- CdFe3Sn in R3m: PET-OMat-S (machine-learned potential) B_0 89 GPa